Computed values

* LaCoC [P2<sub>1</sub>/c]: DFT (LDA) formation energy -0.20 eV per atom
* CuBi [Pmma]: BEEF-vdW (remark: doubtful: it includes the strain energy of another functional's geometry) formation energy 0.08 eV per atom